Within HSE06 hybrid DFT, hexagonal Ge2Sb2Te5 (space group P-3m1) is found to have a calculated electronic band gap of 0.6 eV. Experiment gives Ge2Sb2Te5 (P-3m1) an optical gap of 0.5 eV (hexagonal).